Computed values

r²SCAN+rVV10 run on clean (110) facet of W, tetrakis(dimethylamido)molybdenum adsorbed on a full inhibitor layer of butanethiol (bound by BuSH → C4H9S* + ½ H2; 6.1 per nm²), less one molecule per cell,, A = 1.48 nm² per cell (remark: the reference layer relaxed to a lower form) finished: shortest H···H distance between the molecule and an inhibitor = 2.26 Å, Mo height of the precursor above the pristine layer's top heavy atom = 3.2 Å, Q_Bader(adsorbate) = 0.04 e
r²SCAN+rVV10 run on bare TiN(100), bis(ethylcyclopentadienyl)ruthenium adsorbed on a full inhibitor layer of phenylphosphonic acid (bound by PhPO3H2 → PC6H6O3* + ½ H2; 4.5 per nm²), less one molecule per cell,, 1.78 nm² cell finished: shortest H···H distance between the molecule and an inhibitor = 2.23 Å, Ru height of the precursor above the pristine layer's top heavy atom = 2.0 Å, Q_Bader(adsorbate) = 0.01 e
r²SCAN+rVV10 run on clean (111) facet of Cu, (ethylcyclopentadienyl)(pyrrolyl)ruthenium adsorbed on a full inhibitor layer of butanethiol (bound by BuSH → C4H9S* + ½ H2; 6.1 per nm²), less one molecule per cell,, A = 1.48 nm² per cell finished: shortest H···H distance between the molecule and an inhibitor = 2.17 Å, Ru height of the precursor above the pristine layer's top heavy atom = 2.4 Å, Q_Bader(adsorbate) = 0.00 e